PdPtSe2 [Pmna] | r2SCAN | calculated bandgap: 0.00 eV
B2TeF6 [C2] | r2SCAN+rVV10 | energy relative to competing phases: 14 meV atom⁻¹
Ta3V3MoSe14 [R3] | r2SCAN+D4 (remark: the magnetic order is undecided) | net spin moment: 0.28 μB/atom
ordered Ba2AgAsSe0.5S0.5 [P-3m1] | G0W0 with spin-orbit coupling | calculated bandgap: 1.16 eV
MgWN2(10-11) [P63/mmc] | r2SCAN | specific surface energy: 3.07 J/m^2
Y2InN [Cmcm], neutral point defect Va_In, at the In-rich extreme | r2SCAN | formation enthalpy: 1.94 eV
Zr5AsP3 [Cm] | r2SCAN | calculated bandgap: 0.00 eV
dimanganese antimonide [Cmcm] | r2SCAN | theoretical density: 6.78 g cm⁻³ | energy relative to competing phases: 124 meV atom⁻¹ | cohesive energy Ec: 3.04 eV atom⁻¹ | total DOS at the Fermi energy: 0.68 per eV per atom [expt.: Mn2Sb (P4/nmm): density = 7 g/cm³]